formula, space group, theory, result
Pd₄Cu₃Ge, I4/mmm, r²SCAN, V/N 13.5 Å^3/atom
NaGe₂N₃, Cmc2₁, r2SCAN+rVV10, enthalpy of formation -0.40 eV atom⁻¹